Sr2HfZrO6 (I4/m) was studied in LDA, where its average electron effective mass equals 0.67 m0. LaLuAl2O6 (R32) was studied in r2SCAN, where its average electron effective mass equals 1.58 m0.